Calculated properties

| Formula | System | Method | Remark | Orientationally averaged static dielectric constant, clamped cell | Static relative permittivity perpendicular to the film plane, strain held fixed, 4-fold axis lying in the plane | Smallest principal component of the clamped static dielectric tensor | Intermediate principal static dielectric constant at constant strain | Largest principal static relative permittivity ε^S |
|---|---|---|---|---|---|---|---|---|
| charge-compensated Mg-doped tetragonal ZrO2 (P42/nmc) with Mg on 3.12% of cation sites and vacancies on 1.56% of O sites | clamped to the polar phase's (001) plane at -1% biaxial strain, in its own lowest orientation, one quasi-random Zr31MgO63 cell | r²SCAN+rVV10 | this method missed its lab check | 43.2 | 57.9 | 18.9 | 51.5 | 59.1 |